{"compound": "BaAgGa", "space_group": "P4/nmm", "method": "DFT (PBEsol)", "bulk modulus B [GPa]": 26}